{"formula": "ordered BaGe0.5Si0.5", "sg": "Amm2", "case": "neutral missing Ba atom (next to 8 Ba, 4 Ge and 3 Si), 28-atom simulation cell", "xc": "PBE", "mean density of states in a window of roughly ±0.4 eV centred on EF [states/eV per atom]": 0.383}
{"formula": "ordered Sn0.5Ge0.5O2", "sg": "P2_1/c", "case": "(001) surface plane, t_film = 7.4 Å", "xc": "PBEsol", "E_vac − E_CBM [eV]": 6.48}
{"formula": "MoSi2-type AlAu2", "case": "(001) surface plane, t_film = 8.7 Å", "xc": "PBEsol", "mean NN distance [angstrom]": 2.708, "distance between the top and bottom atomic planes of the slab [angstrom]": 7.110, "minimum interatomic distance [angstrom]": 2.673}
{"formula": "ordered Ga0.8Al0.2As", "sg": "Imm2", "case": "(100) surface plane, t_film = 4.0 Å", "xc": "PBE", "VBM depth below vacuum [eV]": 5.25}